First-principles data

free-standing SLG, one impact of a neutral 25 eV Cl atom, normal incidence, impact parameters 1.10 Å and 1.11 Å to two topmost C atoms, T = 0 K / r2SCAN molecular dynamics (remark: one trajectory, not a mean) / E<sub>kin</sub> of the remaining atoms at the final time step (163 fs): 10.98 eV / ΔE<sub>pot</sub>(t<sub>end</sub> = 163 fs): 10.61 eV / final energy loss to the surrounding solid through damping after 163 fs: 2.01 eV
clean W(110) surface, one impact of a neutral 75 eV Ar atom, at normal incidence, lateral offsets 0.87 Å from W at the top and 0.84 Å from W 2.1 Å down from the top, surface at 0 K / r2SCAN molecular dynamics (remark: one trajectory, not a mean) / E<sub>kin</sub> of the remaining atoms at the final time step (700 fs): 6.33 eV / ΔE<sub>pot</sub>(t<sub>end</sub> = 700 fs): 10.76 eV / final energy loss to the surrounding solid through damping after 700 fs: 32.91 eV
Si(100)-(2×1), with one H on each dimer atom, after adding 2.5 HCl per nm², one impact of a neutral 25 eV Ar atom, impacting along the normal, with in-plane distances of 0.89 Å from H (0.8 Å below the surface top) and 0.40 Å from Si (2.1 Å below the surface top), at 0 K / r2SCAN molecular dynamics (remark: one trajectory, not a mean) / E<sub>kin</sub> of the remaining atoms at the final time step (438 fs): 8.71 eV / ΔE<sub>pot</sub>(t<sub>end</sub> = 438 fs): 9.81 eV / final energy loss to the surrounding solid through damping after 438 fs: 5.64 eV
amorphous SiO2 with 1.4 free OH per nm², one impact of a neutral 50 eV Ar atom, incident along the normal, aimed at a point 0.1 Å from the highest Si atom, on a line that passes 1.28 Å from O at the top and 1.96 Å from H 0.1 Å above the top, slab at 0 K / r2SCAN molecular dynamics (remark: the slab is thin for this impact; one trajectory, not a mean; a learned potential made the glass) / E<sub>kin</sub> of the remaining atoms at the final time step (370 fs): 10.13 eV / ΔE<sub>pot</sub>(t<sub>end</sub> = 370 fs): 17.74 eV / final energy loss to the surrounding solid through damping after 370 fs: 19.48 eV
uncovered TiN(100) substrate, one impact of a neutral 15 eV Ar atom, along the surface normal, aimed 0.1 Å off the outermost atom (N), line of flight 0.10 Å from N at the top and 0.10 Å from Ti 2.2 Å down from the top, substrate at 0 K / r2SCAN molecular dynamics (remark: one trajectory, not a mean) / E<sub>kin</sub> of the remaining atoms at the final time step (204 fs): 3.28 eV / ΔE<sub>pot</sub>(t<sub>end</sub> = 204 fs): 4.91 eV / final energy loss to the surrounding solid through damping after 204 fs: 2.07 eV
Cl:Si<sub>0.5</sub>Ge<sub>0.5</sub>(100)-2×1 with one terminal Cl on each of the two atoms of every dimer, one impact of a neutral 25 eV Xe atom, 0° incidence (along the normal), aimed 0.1 Å from the top Si atom, passing an Cl 1.9 Å above the top at 0.64 Å and an Si at the top at 0.10 Å, slab temperature 0 K / r2SCAN molecular dynamics (remark: one trajectory, not a mean) / E<sub>kin</sub> of the remaining atoms at the final time step (691 fs): 3.99 eV / ΔE<sub>pot</sub>(t<sub>end</sub> = 691 fs): 9.88 eV / final energy loss to the surrounding solid through damping after 691 fs: 9.23 eV
bare m-HfO<sub>2</sub>(-111) surface, one impact of a neutral 25 eV Xe atom, impacting along the normal, with in-plane distances of 0.80 Å from O (1.2 Å below the surface top) and 1.59 Å from Hf (1.2 Å below the surface top), at 0 K / r2SCAN molecular dynamics (remark: one trajectory, not a mean) / E<sub>kin</sub> of the remaining atoms at the final time step (422 fs): 6.04 eV / ΔE<sub>pot</sub>(t<sub>end</sub> = 422 fs): 8.10 eV / final energy loss to the surrounding solid through damping after 422 fs: 7.14 eV
self-supported h-BN sheet one atomic layer thick, one impact of a neutral 25 eV Ne atom, incident along the normal, aimed at a point 0.1 Å from the highest B atom, on a line that passes 0.10 Å from B at the top and 1.38 Å from N at the top, slab at 0 K / r2SCAN molecular dynamics (remark: one trajectory, not a mean) / E<sub>kin</sub> of the remaining atoms at the final time step (185 fs): 10.10 eV / ΔE<sub>pot</sub>(t<sub>end</sub> = 185 fs): 11.66 eV / final energy loss to the surrounding solid through damping after 185 fs: 1.61 eV